## Cs4SSe in R-3m, I substituting for S, 1 in 4
r2SCAN meta-GGA results
remark: doubtful: the moment doesn't fit the electron count, so bands are partly filled on this k-mesh
total magnetization of the cell: 0.750 μ_B
largest on-site spin moment: 0.013 μ_B

## Fe3Co2Ni3 in P4mm, (110) surface, 5.2 Å film
DFT (PBEsol) results
γ<sub>surf</sub>: 2.75 J/m²

## Rh4Zn2SnSi in P4/mmm, neutral C interstitial, 32-atom cell
DFT (PBEsol) results
DOS within ~0.4 eV of E<sub>F</sub>: 0.312 states/eV per atom

## AgHg2BSe4 in I-4
optB88-vdW results
mean atomic volume: 25.1 A^3/atom

## Zr<sub>8</sub>CN<sub>2</sub>(010) surface in C2/m, monoclinic, thickness t = 11.5 Å
MS-B86bl results
DOS within ~0.2 eV of E<sub>F</sub>: 0.820 states/eV per atom

## GeSi3C3Sn in Amm2, (010) surface, 13.8 Å film
optPBE-vdW results
remark: doubtful: it includes the strain energy of another functional's geometry
γ<sub>surf</sub>: 1.39 J/m²

## Mo<sub>3</sub>VS<sub>4</sub>Se<sub>4</sub> in Imm2, orthorhombic, W-on-Mo substitution (next to 4 S and 2 Se), 1 of 6 replaced
GFN1-xTB (tight binding) results
remark: doubtful: it relaxed to a cell whose proportions differ from the given one's by over 8%
DOS within ~0.4 eV of E<sub>F</sub>: 0.497 states/eV per atom

## lithium aluminum disulfide (LiAlS<sub>2</sub>) in I-42d, tetragonal
r2SCAN meta-GGA results
Voigt–Reuss–Hill shear modulus: 24.16 GPa
VRH-averaged elastic modulus E: 62.32 GPa
C<sub>11</sub>: 71.45 GPa
C<sub>12</sub>: 30.36 GPa
C<sub>13</sub>: 43.66 GPa
C<sub>33</sub>: 67.84 GPa